NiPdGeSi in Pm
functional: MACE-MPA-0 (machine-learned potential)
shear modulus (Hill average): 56.38 GPa
Young's modulus (Hill average): 148.8 GPa